When ordered Cd₀.₆₂₅Hg₀.₃₇₅S (P3m1, trigonal) is calculated with WC (remark: doubtful: it includes the strain energy of another functional's geometry), the energy of formation is -0.52 eV/atom.
When CrB-type ScSi (Cmcm) is calculated with HSEsol, the lowest optical phonon at the zone centre (negative if imaginary) is 196.5 cm⁻¹.
We ran BEEF-vdW on Ti2HgBr4 (C2/m) and found that its shear modulus (Hill average) is 6.75 GPa, its Young's modulus (Hill average) is 16.84 GPa, its Poisson's ratio (Hill average) is 0.248, its longitudinal speed of sound in a polycrystal is 2.110 km/s, its transverse speed of sound in a polycrystal is 1.222 km/s and its elastic Debye temperature is 126.7 K.
We ran r²SCAN on Ga₂InB₂P₅ (Cm, monoclinic) and found that its energy of formation is -0.25 eV/atom.
When Sc₃Se₂P₂ (C2/m, monoclinic) is calculated with optB88-vdW, the density of states within about 0.2 eV of the Fermi level is 0.410 states/eV per atom.
We ran PET-OMat-S (machine-learned potential) on ZnIn2SnSb4 (I-42m) and found that its lowest optical phonon at the zone centre (negative if imaginary) is 39.31 cm⁻¹, its mean lattice thermal conductivity at 300 K is 8.080 W/(m K), its lattice thermal conductivity across the c axis at 300 K is 7.935 W/(m K), its lattice thermal conductivity along the c axis at 300 K is 8.372 W/(m K) and its mean lattice thermal conductivity at 300 K with a single isotope of each element is 8.161 W/(m K).
We ran HSE06+BSE on KNa₂TlBrCl₃ (Pm, monoclinic) and found that its binding energy of the lowest direct exciton is 0.769 eV, its energy of the lowest bright exciton is 3.890 eV and its refractive index at 589 nm with excitons is 2.000.
We ran HISS on ErCu4Zn (F-43m) and found that its volume is 14.8 Å³/atom.